DFT results

formula & space group & case & method & depth of the O K edge's first peak under the conduction band by the Bethe-Salpeter equation [eV] & linear dichroism of the O K edge [Mb] \\
\hline
AlSc3O6 & R-3 & element: O, site: O2 & BSE on r2SCAN & 1.2 & 0.69 \\
TiPr2O5 & Pnma & element: O, site: O2 & BSE on r2SCAN & 1.1 & 1.92 \\
ZnHPO4·H2O & P-1 & element: O, site: O2 & BSE on r2SCAN & -0.4 & 3.44 \\